compound	symmetry	system	functional	remark	E_surf [J/m2]
tetragonal ErPO₄(310) surface	-	-	DFT (r2SCAN)	-	1.0
Sc₄PSe₃(010) surface	#65	-	DFT (r2SCAN)	-	0.6
KGeSb(101̄0) surface	#186	-	DFT (r2SCAN)	-	0.5
NiAs-type TiAs(101̄0) surface	#194	-	DFT (PBEsol)	-	1.4
Mn₃Fe₉Rh(011) surface	#1	-	DFT (r2SCAN)	-	2.5
Sr₃Cu₄Ge₄(017) surface	#71	-	r2SCAN+rVV10	-	1.0
Na₂HgSiTe₄(100) surface	#82	-	r2SCAN+rVV10	-	0.2
Hf₃CdN(221) surface	#221	-	DFT (r2SCAN)	-	2.0
Y2In	P63/mmc	(11-24) surface	DFT (PBEsol)	perhaps lowered by a distortion	1.1
MgAl₂S₄(101) surface	#74	-	DFT (r2SCAN)	-	0.5
orthorhombic SrPbO₃(010) surface	#62	-	DFT (PBEsol)	may be polar	0.9
Cr₄Re(312) surface	#87	-	DFT (r2SCAN)	-	3.0
Ca2SeS	P-4m2	(112) surface	r2SCAN+rVV10	-	0.6
HfZr2Mn8Al	Cm	(100) surface	DFT (r2SCAN)	-	1.8
Cu2MgSiSe4	Pmn21	(110) surface	DFT (r2SCAN)	-	0.3
Cu₆Zn₃Sn₃Se₄S₈(023) surface	#8	-	DFT (r2SCAN)	may be polar	0.5
MoZn7	Fm-3m	(110) surface	DFT (r2SCAN)	-	1.4
Li₂Cu₃Ga(101̄1) surface	#166	-	DFT (r2SCAN)	-	1.1
Sr(OH)₂(001) surface	#62	-	r2SCAN+rVV10	-	0.5
MgZnO₂(110) surface	#33	-	DFT (r2SCAN)	-	1.3
Ga7Al24CrN32	Cm	(010) surface	DFT (r2SCAN)	-	2.4
Cs₃Ca₂I₂Cl₅(001) surface	#139	-	DFT (r2SCAN)	-	0.1
La₄AuTe₃(010) surface	#65	-	r2SCAN+rVV10	-	0.7
V₃Ru₄Si(101̄1) surface	#166	-	DFT (r2SCAN)	-	2.7